chalcostibite CuSbS2(010) surface [Pnma] (t_film = 3.8 Å) was studied in PET-MAD-S 1.6 (machine-learned potential), where its surface energy equals 0.22 J/m2.
Within PBEsol, a neutral Hg-on-S antisite defect (site 2 of 5) in triclinic Hg2Zn3S5 [P1] (30-atom cell, μi = μi(pure element)) is found to have a formation energy of 3.99 eV.
rhombohedral CuAgBr2(11-20) surface [R3m] (t_film = 8.1 Å) was studied in PET-OMAD-S (machine-learned potential), where its surface energy equals 0.06 J/m2.
NaCl-type NaH was studied in HSE06, where its calculated band gap equals 4.87 eV.
Within optB88-vdW, rhombohedral TaSiC2(11-20) surface [R3m] (t_film = 8.0 Å) (remark: doubtful: it includes the strain energy of another functional's geometry) is found to have a surface energy of 2.08 J/m2.
The (110) surface of BN [F-43m] (7.6 Å film) was studied in PBEsol, where its mean distance to the nearest neighbour equals 1.510 Å, its distance between the film's outermost nuclei equals 6.366 Å and its shortest distance between two atoms equals 1.454 Å.
monoclinic SnSi5Ge5C [Pm] was studied in r2SCAN, where its formation energy equals 0.21 eV/atom.
In experiments on BaO (Fm-3m), the ionisation energy is 5 eV (photoemission threshold). The (001) surface of rock-salt BaO [Fm-3m] (8.4 Å film) was studied in HSE06@PBE, where its ionization potential equals 4.24 eV.
Within PBE, orthorhombic Hf3TiSi8 [C222] is found to have a calculated band gap of 0.00 eV.
A neutral Ti monovacancy (site 1 of 2) in monoclinic Ti4Si3Ge [P2/m] (32-atom supercell) was studied in PBEsol, where its mean outward shift of the defect site's first shell of neighbours equals -0.053 Å and its largest shift of a host atom equals 0.115 Å.
A Nb atom occupying a W lattice site (next to 6 Mo and 2 W) in orthorhombic W3Mo5 [Pmmm] (with 16.7% niobium) was studied in PBE, where its density of states within about 0.4 eV of the Fermi level equals 0.540 states/eV per atom.
Within r2SCAN, hexagonal Na3Bi(0001) surface [P63/mmc] (t_film = 19.2 Å) (remark: doubtful) is found to have a shortest distance between two atoms of 3.109 Å.